Calculated properties

Formula  Symmetry  Case  Functional  Surface formation energy [J m-2]
orthorhombic HfTa2Ge2Si4  C222  (001) face, film thickness 20.1 Å  PBEsol  2.70
ε-FeSi-type NiSi  -  (001) face, film thickness 4.5 Å  PBEsol  1.18
hexagonal TaNb2N3  P-6m2  (11-20) face, film thickness 8.8 Å  PBEsol  3.30
trigonal InGaSb2  P3m1  (11-20) face, film thickness 8.9 Å  PET-MAD-S 1.6 (machine-learned potential)  0.43